Calculated properties

methylated amorphous SiO2 with 2.8 × 10¹⁴ Si-CH3/cm² and 1.4 × 10¹⁴ OH/cm² (SiOCH model), reaction O-H* + MoOF4 → O-MoF4(OH)*, cell footprint 1.45 nm², gas pressure set to 10 Pa | transition-state theory on HSE06-D3(BJ)//r2SCAN+rVV10 (remark: r2SCAN+rVV10 missed its lab check on sticking probabilities; a higher saddle may lie on the way; an unconfirmed saddle; one patch of a glass that a learned potential made; the slab may have a lower form; with estimated vibrations) | lg(k/s⁻¹) for the reaction starting from the adsorbed state, 250 °C: -2.2